Calculated properties

When Mg on the Zr site complexed with Mg on the Zr site in monoclinic ZrO2 (charge -2, atom: Mg with 6 O at 2.06 to 2.34 Å, part of the defect) is calculated with HSE06 ΔSCF on r2SCAN geometries (remark: such values missed their lab check, which had only other elements; the frozen core may make Mg's shifts 10 to 20% too large), the core-level Mg 2p binding-energy shift (relative to Mg on Zr's site at charge -2) is 0.10 eV. We ran PBEsol ΔSCF on r2SCAN geometries on Mg on the In site complexed with N on the P site in zincblende InP (F-43m) (charge -1, atom: Mg with 1 N at 2.10 Å and 3 P at 2.57 Å, part of the defect) (remark: such values missed their lab check, which had only other elements; one k-point can split like atoms by about 0.3 eV; the frozen core may make Mg's shifts 10 to 20% too large) and found that its core-level Mg 2p binding-energy shift (relative to Mg on In's site at charge -1) is 0.30 eV. When Mg on the Hf site complexed with Ti on the Hf site in monoclinic HfO2 (charge -2, atom: Mg with 7 O at 2.07 to 2.49 Å, part of the defect) is calculated with r2SCAN ΔSCF (remark: such values missed their lab check, which had only other elements; the frozen core may make Mg's shifts 10 to 20% too large), the core-level Mg 2p binding-energy shift (relative to Mg on Hf's site at charge -2) is 0.17 eV, the initial-state part of the Mg 2p shift (relative to Mg on Hf's site at charge -2) is 0.19 eV and the final-state (screening) part of the Mg 2p shift (relative to Mg on Hf's site at charge -2) is -0.02 eV. When La on the Hf site complexed with Mg on the Hf site in ordered Hf0.5Zr0.5O2 (Pc) (polar orthorhombic phase, Hf and Zr in alternate (001) planes, charge -1, atom: Mg with 7 O at 1.99 to 2.40 Å, part of the defect) is calculated with HSE06 ΔSCF on r2SCAN geometries (remark: such values missed their lab check, which had only other elements; the frozen core may make Mg's shifts 10 to 20% too large), the core-level Mg 2p binding-energy shift (relative to Mg on Hf's site at charge -2) is 0.15 eV.